Compound	Symmetry	Functional	HSE06 electronic dielectric constant	experiment
Sr5W3O14	Aea2	HSE06, on the structure from r2SCAN	3.88	-
KCuZrS3	Cmcm	HSE06, on the structure from r2SCAN	6.29	-
CuAl$_{3}$As$_{2}$Se$_{2}$	P$\bar{4}$m2, No. 115	HSE06, on the structure from r2SCAN+rVV10	7.19	-
Ba$_{2}$ZnO$_{3}$	C2/c, No. 15	HSE06, on the structure from r2SCAN	3.79	-
Au8GeS6	Pna21	HSE06, on the structure from r2SCAN	7.92	-
orthorhombic Cu$_{2}$CdGeS$_{4}$	-	HSE06, on the structure from r2SCANh	6.48	-
KBaGdWO$_{6}$	F$\bar{4}$3m, No. 216	HSE06, on the structure from r2SCAN	4.12	-
ZnWN2	P63mc	HSE06, on the structure from r2SCANh	10.91	-
Ca$_{4}$TiN$_{4}$	P$\bar{1}$, No. 2	HSE06, on the structure from r2SCAN	5.26	-
SrLaMnSbO$_{6}$	Pc, No. 7	HSE06, on the structure from r2SCAN+U	4.02	-
BaBi2O6	P-31m	HSE06, on the structure from r2SCAN	3.77	-
Cs$_{2}$Pd$_{3}$S$_{4}$	Fmmm, No. 69	HSE06, on the structure from r2SCAN+rVV10	5.61	-
orthorhombic Ba$_{2}$SiO$_{4}$	Pnma, No. 62	HSE06, on the structure from r2SCAN0	3.24	-
Mg$_{2}$Ge$_{3}$O$_{8}$	P6$_{3}$mc, No. 186	HSE06, on the structure from r2SCAN	3.26	-
GeSi7O16	P3121	HSE06, on the structure from r2SCAN	2.40	-
Ga$_{2}$Te$_{5}$	I4/m, No. 87	HSE06, on the structure from r2SCAN+rVV10	12.59	-
CsZnBr$_{3}$	Pnma, No. 62	HSE06, on the structure from r2SCAN+rVV10	3.07	-
AlGeSe	R$\bar{3}$m, No. 166	HSE06, on the structure from r2SCAN	7.10	-
chalcopyrite CuGaSe$_{2}$	-	HSE06, on the structure from r2SCAN+rVV10	7.74	electronic permittivity = 7.3 (chalcopyrite, from refractive index squared)
ZnBeO$_{2}$	Pna2$_{1}$, No. 33	HSE06, on the structure from r2SCAN	3.37	-
Si3As4	P-43m	HSE06, on the structure from r2SCANh	12.60	-
BaZr$_{2}$O$_{5}$	Cmcm, No. 63	HSE06, on the structure from r2SCAN	3.86	-
Ag$_{2}$HgSiSe$_{2}$S$_{2}$	C2, No. 5	HSE06, on the structure from r2SCAN	6.76	-
InPS$_{4}$	I$\bar{4}$, No. 82	HSE06, on the structure from HSEsol	4.97	-
As$_{2}$SeS$_{2}$	P2$_{1}$/c, No. 14	HSE06, on the structure from r2SCAN+rVV10	7.75	-
CuIn$_{2}$AsS$_{2}$	I$\bar{4}$m2, No. 119	HSE06, on the structure from r2SCAN+rVV10	8.49	-
Bi$_{2}$TeSe$_{2}$	Pnma, No. 62	HSE06, on the structure from r2SCAN+rVV10	15.38	-
CsCdI$_{3}$	P6$_{3}$/mmc, No. 194	HSE06, on the structure from r2SCAN+rVV10	3.80	-
SrCa(O$_{2}$)$_{2}$	P4/mmm, No. 123	HSE06, on the structure from r2SCAN	3.01	-